Computed values

Task: estimate the r2SCAN+rVV10 result for BaCaZnSb2 (space group Cmc21).
Answer: single-crystal elastic constant C11 90.4 GPa, single-crystal elastic constant C12 35.3 GPa, single-crystal elastic constant C13 21.8 GPa, single-crystal elastic constant C22 76.6 GPa, single-crystal elastic constant C23 18.3 GPa and single-crystal elastic constant C33 61.8 GPa

Q: What does r²SCAN give for Ti3MoB4 (space group Pm)?
A: The single-crystal elastic constant C46 is 5.7 GPa.

Task: estimate the r²SCAN result for YAg2SbS4 (space group P2/m).
Answer: single-crystal elastic constant C11 73.7 GPa, single-crystal elastic constant C12 50.9 GPa, single-crystal elastic constant C13 55.9 GPa, single-crystal elastic constant C22 129 GPa, single-crystal elastic constant C23 55.9 GPa and single-crystal elastic constant C33 115 GPa

Task: estimate the r2SCAN+rVV10 result for La4SiTe3 (space group P2/c).
Answer: single-crystal elastic constant C46 20.9 GPa

Q: What does r²SCAN give for Zr8O3N (space group C2/m)?
A: The single-crystal elastic constant C11 is 311 GPa, the single-crystal elastic constant C12 is 105 GPa, the single-crystal elastic constant C13 is 107 GPa, the single-crystal elastic constant C22 is 318 GPa, the single-crystal elastic constant C23 is 84.4 GPa and the single-crystal elastic constant C33 is 320 GPa.

Q: What does r²SCAN give for ScCu2Zn5 (space group Immm)?
A: The single-crystal elastic constant C44 is 74.4 GPa, the single-crystal elastic constant C55 is 56.5 GPa and the single-crystal elastic constant C66 is 65.6 GPa.

Task: estimate the r2SCAN+rVV10 result for Bi2SbAs (space group R3m).
Answer: single-crystal elastic constant C11 74.2 GPa, single-crystal elastic constant C12 29.7 GPa, single-crystal elastic constant C13 17.8 GPa, single-crystal elastic constant C33 33.1 GPa, single-crystal elastic constant C44 7.1 GPa and single-crystal elastic constant C14 -3.5 GPa

Task: estimate the r²SCAN result for ScPt2Si2 (space group P4/nmm).
Answer: single-crystal elastic constant C11 215 GPa, single-crystal elastic constant C12 129 GPa, single-crystal elastic constant C13 169 GPa, single-crystal elastic constant C33 254 GPa, single-crystal elastic constant C44 57.1 GPa and single-crystal elastic constant C66 75.3 GPa

Q: What does r²SCAN give for Ag4AuF (space group P4/mmm)?
A: The single-crystal elastic constant C11 is 161 GPa, the single-crystal elastic constant C12 is 68.0 GPa, the single-crystal elastic constant C13 is 97.9 GPa, the single-crystal elastic constant C33 is 146 GPa, the single-crystal elastic constant C44 is 6.0 GPa and the single-crystal elastic constant C66 is 8.7 GPa.

Q: What does r²SCAN give for Y3Pt4Ge6 (space group P21/m)?
A: The single-crystal elastic constant C11 is 218 GPa, the single-crystal elastic constant C12 is 82.1 GPa, the single-crystal elastic constant C13 is 107 GPa, the single-crystal elastic constant C22 is 188 GPa, the single-crystal elastic constant C23 is 115 GPa and the single-crystal elastic constant C33 is 159 GPa.

Q: What does r²SCAN give for NiPt3B2 (space group Pm)?
A: The single-crystal elastic constant C46 is -8.8 GPa.

Q: What does r²SCAN give for Ba2ScRuO6 (space group Fm-3m)?
A: The single-crystal elastic constant C11 is 298 GPa, the single-crystal elastic constant C12 is 92.5 GPa and the single-crystal elastic constant C44 is 97.0 GPa.

Task: estimate the r2SCAN+rVV10 result for RhPBr2 (space group P3m1).
Answer: single-crystal elastic constant C11 117 GPa, single-crystal elastic constant C12 38.2 GPa, single-crystal elastic constant C13 14.0 GPa, single-crystal elastic constant C33 52.1 GPa, single-crystal elastic constant C44 7.1 GPa and single-crystal elastic constant C14 -3.1 GPa

Task: estimate the r²SCAN result for V4Cr3Ni (space group Pmmm).
Answer: single-crystal elastic constant C11 273 GPa, single-crystal elastic constant C12 91.4 GPa, single-crystal elastic constant C13 74.1 GPa, single-crystal elastic constant C22 260 GPa, single-crystal elastic constant C23 102 GPa and single-crystal elastic constant C33 248 GPa

Task: estimate the r²SCAN result for Y8Ag2Ga (space group C2/m).
Answer: single-crystal elastic constant C44 36.7 GPa, single-crystal elastic constant C55 14.1 GPa, single-crystal elastic constant C66 32.2 GPa, single-crystal elastic constant C15 -1.0 GPa, single-crystal elastic constant C25 -2.2 GPa and single-crystal elastic constant C35 -1.5 GPa

Task: estimate the r2SCAN+U result for BaCoSiO4 (space group P63).
Answer: single-crystal elastic constant C11 124 GPa, single-crystal elastic constant C12 69.5 GPa, single-crystal elastic constant C13 47.7 GPa, single-crystal elastic constant C33 115 GPa and single-crystal elastic constant C44 38.7 GPa

Q: What does r²SCAN give for Zr5TiZn6 (space group Cmmm)?
A: The single-crystal elastic constant C44 is 80.0 GPa, the single-crystal elastic constant C55 is 80.1 GPa and the single-crystal elastic constant C66 is 26.6 GPa.

Q: What does r2SCAN+rVV10 give for C8H8EuNO9 (space group P-1)?
A: The single-crystal elastic constant C44 is 12.2 GPa, the single-crystal elastic constant C55 is 11.1 GPa, the single-crystal elastic constant C66 is 13.0 GPa, the single-crystal elastic constant C14 is -3.7 GPa, the single-crystal elastic constant C15 is 5.6 GPa and the single-crystal elastic constant C16 is 3.5 GPa.

Q: What does r2SCAN+rVV10 give for Ba2Sr3CaTe6 (space group C2/m)?
A: The single-crystal elastic constant C11 is 80.3 GPa, the single-crystal elastic constant C12 is 11.8 GPa, the single-crystal elastic constant C13 is 14.0 GPa, the single-crystal elastic constant C22 is 62.7 GPa, the single-crystal elastic constant C23 is 32.2 GPa and the single-crystal elastic constant C33 is 61.0 GPa.

Q: What does r²SCAN give for NdTa3O9 (space group P21/m)?
A: The single-crystal elastic constant C46 is -2.8 GPa.

Q: What does r2SCAN+rVV10 give for RbZnO (space group Immm)?
A: The single-crystal elastic constant C44 is 5.3 GPa, the single-crystal elastic constant C55 is 4.4 GPa and the single-crystal elastic constant C66 is 5.8 GPa.

Q: What does r2SCAN+rVV10 give for C6H6CdN4O4 (space group P-1)?
A: The single-crystal elastic constant C44 is 9.4 GPa, the single-crystal elastic constant C55 is 1.8 GPa, the single-crystal elastic constant C66 is 6.2 GPa, the single-crystal elastic constant C14 is -1.4 GPa, the single-crystal elastic constant C15 is 0.6 GPa and the single-crystal elastic constant C16 is 2.6 GPa.

Task: estimate the r²SCAN result for Eu3GaO6 (space group Cmc21).
Answer: single-crystal elastic constant C11 218 GPa, single-crystal elastic constant C12 73.8 GPa, single-crystal elastic constant C13 90.0 GPa, single-crystal elastic constant C22 217 GPa, single-crystal elastic constant C23 89.0 GPa and single-crystal elastic constant C33 269 GPa

Task: estimate the r²SCAN result for La7Hf (space group Fm-3m).
Answer: single-crystal elastic constant C11 38.4 GPa, single-crystal elastic constant C12 22.1 GPa and single-crystal elastic constant C44 18.7 GPa